DFT results

Within r2SCAN meta-GGA, lead(II) oxide in Pbcm is found to have a conduction-band effective mass of 0.46 m₀. Within r2SCAN, from the optical spectrum, WI₂F₆ in Cmmm is found to have a Drude plasma frequency of 4.15 eV. Within r2SCAN meta-GGA, AlGeVO₆ in C2 is found to have a total magnetic moment per atom of 0.00 μ_B/atom. ZrSb in Cmcm was studied in r2SCAN+rVV10, where its ρ equals 7.52 g/cm³, its energy relative to the most stable decomposition products equals -43 meV/atom, its cohesive energy (E_coh) equals 5.23 eV/atom and its density of states at the Fermi level equals 0.64 per eV per atom. InAgTe in Pnma was studied in r2SCAN, of the electrons alone, at long wavelengths, where its refractive index n equals 4.426 and its refractive index anisotropy (Δn) equals 0.493. Li6UO6 in R-3m was studied in r2SCAN meta-GGA, where its ΔH_f equals -2.57 eV/atom. In₄Pt₄Li in R-3m was studied in r2SCAN meta-GGA, where its ρ equals 12.66 g/cm³, its energy relative to the most stable decomposition products equals 50 meV/atom, its cohesive energy (E_coh) equals 4.37 eV/atom and its density of states at the Fermi level equals 0.40 per eV per atom. AsSeCl in P2₁/c was studied in r2SCAN+D4, where its total magnetic moment per atom equals 0.00 μ_B/atom. Within r2SCAN meta-GGA, Na3Al3(BO3)4 in I-43d (remark: without LO-TO splitting) is found to have a highest-frequency Γ mode without LO–TO splitting of 1420 cm⁻¹. orthorhombic dinickel germanide was studied in r2SCAN meta-GGA, where its atomic volume equals 11.6 Å³ per atom. Within r2SCAN+rVV10, for one domain at 0 K, CdLi₂Br₄ in I-42m is found to have an absolute value of the piezoelectric charge constant d_33 along the c axis of 0.0 pC/N. MgLi₂Br₄ in Pc was studied in r2SCAN meta-GGA, where its hydrostatic piezoelectric coefficient d_h equals 1.1 pC/N, its largest shear piezoelectric strain constant equals 23.6 pC/N and its maximum thickness-shear electromechanical coupling coefficient k² equals 8.3 %.